{"formula": "amorphous In-Ga-Zn-O (In:Ga:Zn = 3:1:2)", "case": "In atom (bonded to 6 O at 2.09 to 2.32 Å), quenched sample no. 7, free of defects", "xc": "LAK on r²SCAN geometries", "remark": "such values missed their lab check, which had only other elements; a learned potential made the glass", "quadrupole coupling C_Q of ¹¹⁵In [MHz]": 232}
{"formula": "amorphous InGaZnO4 of low density (5.24 g/cm³)", "case": "In atom (bonded to 6 O; 3.39 Å from the defect) at interstitial H (charge +1; as a hydroxyl; nearest metals Ga at 2.4 Å, Zn at 2.4 Å, In at 3.1 Å, Ga at 3.3 Å and Ga at 3.3 Å)", "xc": "LAK on r²SCAN geometries", "remark": "such values missed their lab check, which had only other elements; a learned potential made the glass", "quadrupole coupling C_Q of ¹¹⁵In [MHz]": 184}
{"formula": "a-InGaO (In:Ga = 3:1)", "case": "In atom (bonded to 5 O; 3.82 Å from the defect) at interstitial H (charge -1; as H on metal; nearest metals Ga at 1.7 Å, In at 1.7 Å, Ga at 2.6 Å, In at 2.9 Å and In at 3.4 Å)", "xc": "LAK on r²SCAN geometries", "remark": "such values missed their lab check, which had only other elements; a learned potential made the glass; usually not the lowest form at this charge; includes a lasting rearrangement of the glass", "quadrupole coupling C_Q of ¹¹⁵In [MHz]": 323}
{"formula": "amorphous In-Ga-Zn oxide (In:Ga:Zn = 2:1:1)", "case": "In atom (bonded to 5 O; 2.89 Å from the defect) at interstitial H (charge +1; as a hydroxyl; nearest metals In at 2.6 Å, In at 2.8 Å, Ga at 2.8 Å, In at 2.9 Å and Ga at 3.1 Å)", "xc": "DFT (r2SCAN)", "remark": "such values missed their lab check, which had only other elements; a learned potential made the glass", "quadrupole coupling C_Q of ¹¹⁵In [MHz]": 62, "field-gradient asymmetry η": 0.72}
{"formula": "amorphous In-Ga-Zn-O (In:Ga:Zn = 2:2:1)", "case": "In atom (bonded to 5 O; 3.20 Å from the defect) at interstitial H (charge +1; as a hydroxyl; nearest metals Ga at 2.3 Å, Ga at 2.4 Å, Ga at 2.6 Å, Zn at 2.7 Å and In at 2.7 Å)", "xc": "DFT (r2SCAN)", "remark": "such values missed their lab check, which had only other elements; a learned potential made the glass", "quadrupole coupling C_Q of ¹¹⁵In [MHz]": 137, "field-gradient asymmetry η": 0.55}
{"formula": "amorphous In-Ga-Zn oxide (In:Ga:Zn = 1:1:2)", "case": "In atom (bonded to 6 O; 2.61 Å from the defect) at interstitial H (charge +1; as a hydroxyl; nearest metals Zn at 2.6 Å, In at 2.6 Å, In at 2.8 Å, Zn at 2.8 Å and Ga at 3.0 Å)", "xc": "LAK on r²SCAN geometries", "remark": "such values missed their lab check, which had only other elements; a learned potential made the glass", "quadrupole coupling C_Q of ¹¹⁵In [MHz]": 124}
{"formula": "amorphous In-Ga-Zn-O (In:Ga:Zn = 2:1:3)", "case": "In atom (bonded to 6 O; 3.95 Å from the defect) at an O vacancy (charge 0; the missing O was bonded to 2 In, 1 Ga and 1 Zn; nearest metals Ga at 1.7 Å, In at 2.1 Å, In at 2.4 Å, Zn at 2.7 Å and Zn at 2.9 Å)", "xc": "DFT (r2SCAN)", "remark": "such values missed their lab check, which had only other elements; a learned potential made the glass; it may ionize in a larger cell", "quadrupole coupling C_Q of ¹¹⁵In [MHz]": 212, "field-gradient asymmetry η": 0.86}
{"formula": "amorphous In-Ga-Zn-O (In:Ga:Zn = 2:1:2)", "case": "In atom (bonded to 5 O at 2.04 to 2.30 Å), quenched sample no. 2, free of defects", "xc": "HSE06 on r²SCAN geometries", "remark": "such values missed their lab check, which had only other elements; a learned potential made the glass", "quadrupole coupling C_Q of ¹¹⁵In [MHz]": -259}
{"formula": "In₂O₃ in the amorphous state", "case": "In atom (bonded to 5 O and 1 H; to 6 O without the defect; 2.18 Å from the defect) at interstitial H (charge -1; as H on metal; nearest metals In at 1.8 Å, In at 2.0 Å, In at 2.2 Å, In at 3.0 Å and In at 3.4 Å)", "xc": "HSE06 on r²SCAN geometries", "remark": "such values missed their lab check, which had only other elements; a learned potential made the glass; usually not the lowest form at this charge; includes a lasting rearrangement of the glass", "quadrupole coupling C_Q of ¹¹⁵In [MHz]": 238}
{"formula": "amorphous In-Ga-Zn-O (In:Ga:Zn = 4:2:3)", "case": "In atom (bonded to 6 O; 3.71 Å from the defect) at an O vacancy holding one H (charge -1; as H on metal; the missing O was bonded to 3 In and 1 Zn; nearest metals In at 1.9 Å, In at 2.2 Å, In at 2.2 Å, In at 2.4 Å and Zn at 2.9 Å)", "xc": "DFT (r2SCAN)", "remark": "such values missed their lab check, which had only other elements; a learned potential made the glass; it may ionize in a larger cell; metals trap two of the electrons, and in HSE06 such forms are almost never as stable as charge +1", "quadrupole coupling C_Q of ¹¹⁵In [MHz]": 63, "field-gradient asymmetry η": 0.47}
{"formula": "amorphous In-Zn oxide (In:Zn = 1:5)", "case": "In atom (bonded to 4 O and 1 H; to 5 O without the defect; 2.15 Å from the defect) at an O vacancy holding one H (charge +1; as H on metal; the missing O was bonded to 1 In and 3 Zn; nearest metals Zn at 1.9 Å, Zn at 2.0 Å, In at 2.4 Å, Zn at 2.8 Å and Zn at 3.1 Å)", "xc": "DFT (r2SCAN)", "remark": "such values missed their lab check, which had only other elements; a learned potential made the glass", "quadrupole coupling C_Q of ¹¹⁵In [MHz]": 227, "field-gradient asymmetry η": 0.35}
{"formula": "a-InZnO (In:Zn = 1:1)", "case": "In atom (neighbours O at 2.02, 2.12, 2.13, 2.17 and 2.23 Å; nearest metal In at 3.22 Å; 2.8 Å from the defect) at interstitial H (charge +1; as a hydroxyl; nearest metals In at 2.6 Å, In at 2.6 Å, In at 2.7 Å, In at 2.8 Å and In at 2.8 Å)", "xc": "DFT (r2SCAN)", "remark": "such values missed their lab check, which had only other elements; a learned potential made the glass; includes a lasting rearrangement of the glass", "quadrupole coupling C_Q of ¹¹⁵In [MHz]": -197, "field-gradient asymmetry η": 0.21}
{"formula": "amorphous In-Ga-Zn-O (In:Ga:Zn = 4:1:1)", "case": "In atom (neighbours O at 2.06, 2.12, 2.15, 2.17 and 2.23 Å; nearest metal In at 3.16 Å; 3.5 Å from the defect) at interstitial H (charge +1; as a hydroxyl; nearest metals In at 2.6 Å, In at 2.6 Å, In at 2.7 Å, In at 3.2 Å and In at 3.5 Å)", "xc": "DFT (r2SCAN)", "remark": "such values missed their lab check, which had only other elements; a learned potential made the glass; the structure isn't a minimum in HSE06", "quadrupole coupling C_Q of ¹¹⁵In [MHz]": 313, "field-gradient asymmetry η": 0.39}
{"formula": "a-InGaO (In:Ga = 2:1)", "case": "In atom (bonded to 5 O; to 6 O without the defect; 3.17 Å from the defect) at interstitial H (charge -1; as a hydroxyl; nearest metals In at 2.5 Å, Ga at 2.5 Å, In at 2.6 Å, In at 2.6 Å and In at 2.9 Å)", "xc": "DFT (r2SCAN)", "remark": "such values missed their lab check, which had only other elements; a learned potential made the glass; it may ionize in a larger cell; metals trap two of the electrons, and in HSE06 such forms are almost never as stable as charge +1; includes a lasting rearrangement of the glass", "quadrupole coupling C_Q of ¹¹⁵In [MHz]": 196, "field-gradient asymmetry η": 0.38}
{"formula": "a-InGaO (In:Ga = 1:1)", "case": "In atom (bonded to 5 O at 2.05 to 2.22 Å), quenched sample no. 4, free of defects", "xc": "r²SCAN with semicore states", "remark": "such values missed their lab check, which had only other elements; a learned potential made the glass", "quadrupole coupling C_Q of ¹¹⁵In [MHz]": 258}
{"formula": "amorphous In-Ga-Zn oxide (In:Ga:Zn = 3:1:1)", "case": "In atom (neighbours O at 2.10, 2.14, 2.20 and 2.28 Å; H at 1.81 Å; nearest metal Zn at 2.92 Å; 1.81 Å from the defect) at interstitial H (charge -1; as H on metal; nearest metals In at 1.8 Å, Ga at 1.9 Å, In at 2.8 Å, In at 3.0 Å and In at 3.2 Å)", "xc": "HSE06 on r²SCAN geometries", "remark": "such values missed their lab check, which had only other elements; a learned potential made the glass; usually not the lowest form at this charge", "quadrupole coupling C_Q of ¹¹⁵In [MHz]": -334, "field-gradient asymmetry η": 0.30}
{"formula": "a-InZnO (In:Zn = 2:1)", "case": "In atom (bonded to 6 O at 2.09 to 2.50 Å), quenched sample no. 1, free of defects", "xc": "r²SCAN with semicore states", "remark": "such values missed their lab check, which had only other elements; a learned potential made the glass", "quadrupole coupling C_Q of ¹¹⁵In [MHz]": -285}
{"formula": "amorphous In-Ga-Zn-O (In:Ga:Zn = 5:1:6)", "case": "In atom (bonded to 5 O at 2.14 to 2.32 Å), quenched sample no. 4, free of defects", "xc": "DFT (r2SCAN)", "remark": "such values missed their lab check, which had only other elements; a learned potential made the glass", "quadrupole coupling C_Q of ¹¹⁵In [MHz]": 177, "field-gradient asymmetry η": 0.67}
{"formula": "amorphous In-Ga-Zn-O (In:Ga:Zn = 10:1:1)", "case": "In atom (bonded to 5 O; to 6 O without the defect; 2.54 Å from the defect) at an O vacancy (charge +2; the missing O was bonded to 3 In; nearest metals In at 2.1 Å, In at 2.3 Å, In at 2.5 Å, In at 2.9 Å and In at 3.4 Å)", "xc": "HSE06 on r²SCAN geometries", "remark": "such values missed their lab check, which had only other elements; a learned potential made the glass", "quadrupole coupling C_Q of ¹¹⁵In [MHz]": 294}
{"formula": "amorphous In-Ga-Zn-O (In:Ga:Zn = 1:3:2)", "case": "In atom (bonded to 5 O; 3.22 Å from the defect) at interstitial H (charge -1; as H on metal; nearest metals Zn at 1.7 Å, In at 1.8 Å, Ga at 2.8 Å, In at 3.2 Å and Zn at 3.2 Å)", "xc": "HSE06 on r²SCAN geometries", "remark": "such values missed their lab check, which had only other elements; a learned potential made the glass; the structure isn't a minimum in HSE06; usually not the lowest form at this charge", "quadrupole coupling C_Q of ¹¹⁵In [MHz]": 400}
{"formula": "a-InZnO (In:Zn = 5:1)", "case": "In atom (bonded to 5 O; 3.40 Å from the defect) at interstitial H (charge -1; as H on metal; nearest metals In at 1.9 Å, In at 2.3 Å, Zn at 2.6 Å, Zn at 2.9 Å and In at 3.2 Å)", "xc": "LAK on r²SCAN geometries", "remark": "such values missed their lab check, which had only other elements; a learned potential made the glass; usually not the lowest form at this charge", "quadrupole coupling C_Q of ¹¹⁵In [MHz]": -202}
{"formula": "a-InZnO (In:Zn = 1:3)", "case": "In atom (neighbours O at 2.07, 2.22, 2.27, 2.27 and 2.37 Å; H at 1.73 Å; nearest metal Zn at 2.90 Å; 1.73 Å from the defect) at an O vacancy holding one H (charge -1; as H on metal; the missing O was bonded to 3 In and 1 Zn; nearest metals In at 1.7 Å, Zn at 2.0 Å, Zn at 2.2 Å, Zn at 2.7 Å and Zn at 3.0 Å)", "xc": "DFT (r2SCAN)", "remark": "such values missed their lab check, which had only other elements; a learned potential made the glass; it may ionize in a larger cell; metals trap two of the electrons, and in HSE06 such forms are almost never as stable as charge +1", "quadrupole coupling C_Q of ¹¹⁵In [MHz]": -421, "field-gradient asymmetry η": 0.07}
{"formula": "amorphous In-Ga-Zn-O (In:Ga:Zn = 5:1:3)", "case": "In atom (with a share of the trapped electrons; neighbours O at 2.12, 2.21, 2.22, 2.23 and 2.23 Å; nearest metal Zn at 2.91 Å; 2.06 Å from the defect) at an O vacancy (charge 0; the missing O was bonded to 2 In and 1 Zn; nearest metals In at 1.4 Å, In at 2.1 Å, Zn at 2.2 Å, In at 3.2 Å and Zn at 3.3 Å)", "xc": "LAK on r²SCAN geometries", "remark": "such values missed their lab check, which had only other elements; a learned potential made the glass; the sign means little, as η is near 1", "quadrupole coupling C_Q of ¹¹⁵In [MHz]": 92, "field-gradient asymmetry η": 0.74}